DFT results

At the r²SCAN level, intermetallic LaCu2Au10 (Fmmm, No. 69) shows a La 5d partial density of states at the Fermi level per eV per La atom of 0.59, a La 4f partial density of states at the Fermi level per eV per La atom of 0.093, a Cu 3d partial density of states at the Fermi level per eV per Cu atom of 0.13 and an Au 5d partial density of states at the Fermi level per eV per Au atom of 0.082.
According to r²SCAN, V3B2 (vanadium boride) (P4/mbm, No. 127) has a V 3d partial density of states at the Fermi level per eV per V atom of 0.44 and a B 2p partial density of states at the Fermi level per eV per B atom of 0.058.
According to r²SCAN, intermetallic Ni2RuIr2 (Immm, No. 71) has a Ni 3d partial density of states at the Fermi level per eV per Ni atom of 1.30, a Ru 4d partial density of states at the Fermi level per eV per Ru atom of 1.01 and an Ir 5d partial density of states at the Fermi level per eV per Ir atom of 1.06.
At the r²SCAN level, intermetallic La2Ag3ZnSn4 (P-4m2, No. 115) shows a La 5d partial density of states at the Fermi level per eV per La atom of 0.49, a La 4f partial density of states at the Fermi level per eV per La atom of 0.084, an Ag 4d partial density of states at the Fermi level per eV per Ag atom of 0.055, a Zn 3d partial density of states at the Fermi level per eV per Zn atom of 0.007, a Sn 5s partial density of states at the Fermi level per eV per Sn atom of 0.042 and a Sn 5p partial density of states at the Fermi level per eV per Sn atom of 0.28.
According to r2SCAN+U, CaLaBiFeO6 (Pc, No. 7) has an O 2p partial density of states at the Fermi level per eV per O atom of 0.069.
At the r²SCAN level, intermetallic LaPd2Ag (Pmmn, No. 59) shows a La 5d partial density of states at the Fermi level per eV per La atom of 0.72, a La 4f partial density of states at the Fermi level per eV per La atom of 0.047, a Pd 4d partial density of states at the Fermi level per eV per Pd atom of 0.13 and an Ag 4d partial density of states at the Fermi level per eV per Ag atom of 0.057.
At the r²SCAN level, Hf3TiC2Se2 (P3m1) shows a Hf 5d partial density of states at the Fermi level per eV per Hf atom of 0.25, a Ti 3d partial density of states at the Fermi level per eV per Ti atom of 0.61, a C 2p partial density of states at the Fermi level per eV per C atom of 0.026 and a Se 4p partial density of states at the Fermi level per eV per Se atom of 0.024.
According to r²SCAN, intermetallic Sc3Pt4Zn (P4/mmm, No. 123) has a Sc 3d partial density of states at the Fermi level per eV per Sc atom of 0.43, a Pt 5d partial density of states at the Fermi level per eV per Pt atom of 0.17 and a Zn 3d partial density of states at the Fermi level per eV per Zn atom of 0.005.
According to r²SCAN, MnPd3Cu2 (P-3m1) has a Mn 3d partial density of states at the Fermi level per eV per Mn atom of 0.13, a Pd 4d partial density of states at the Fermi level per eV per Pd atom of 0.13 and a Cu 3d partial density of states at the Fermi level per eV per Cu atom of 0.14.
At the r²SCAN level, intermetallic ScPd2Ag (P4/mmm, No. 123) shows a Sc 3d partial density of states at the Fermi level per eV per Sc atom of 0.16, a Pd 4d partial density of states at the Fermi level per eV per Pd atom of 0.051 and an Ag 4d partial density of states at the Fermi level per eV per Ag atom of 0.031.
At the r²SCAN level, HfZr3N (hafnium zirconium nitride) (Cm, No. 8) shows a Hf 5d partial density of states at the Fermi level per eV per Hf atom of 0.49, a Zr 4d partial density of states at the Fermi level per eV per Zr atom of 0.43 and a N 2p partial density of states at the Fermi level per eV per N atom of 0.044.
According to r²SCAN, Ta2Co2Rh (P4/mbm) has a Ta 5d partial density of states at the Fermi level per eV per Ta atom of 0.63, a Co 3d partial density of states at the Fermi level per eV per Co atom of 0.73 and a Rh 4d partial density of states at the Fermi level per eV per Rh atom of 0.48.
At the r²SCAN level, intermetallic CaYPt (P-62m, No. 189) shows a Ca 3d partial density of states at the Fermi level per eV per Ca atom of 0.54, an Y 4d partial density of states at the Fermi level per eV per Y atom of 1.58 and a Pt 5d partial density of states at the Fermi level per eV per Pt atom of 0.18.
At the r²SCAN level, Gd3Ag3Ge2Si (P-62m) shows a Gd 5d partial density of states at the Fermi level per eV per Gd atom of 0.13, a Gd 4f partial density of states at the Fermi level per eV per Gd atom of 0.007, an Ag 4d partial density of states at the Fermi level per eV per Ag atom of 0.015, a Ge 4s partial density of states at the Fermi level per eV per Ge atom of 0.001, a Ge 4p partial density of states at the Fermi level per eV per Ge atom of 0.039 and a Si 3p partial density of states at the Fermi level per eV per Si atom of 0.16.
At the r²SCAN level, Sr3Zn4Ga4 (Immm) shows a Sr 4d partial density of states at the Fermi level per eV per Sr atom of 0.51, a Zn 3d partial density of states at the Fermi level per eV per Zn atom of 0.013, a Ga 4s partial density of states at the Fermi level per eV per Ga atom of 0.026 and a Ga 4p partial density of states at the Fermi level per eV per Ga atom of 0.66.
According to r²SCAN, intermetallic NbCo3In2 (P4/mmm, No. 123) has a Nb 4d partial density of states at the Fermi level per eV per Nb atom of 0.55, a Co 3d partial density of states at the Fermi level per eV per Co atom of 0.56, an In 5s partial density of states at the Fermi level per eV per In atom of 0.020 and an In 5p partial density of states at the Fermi level per eV per In atom of 0.14.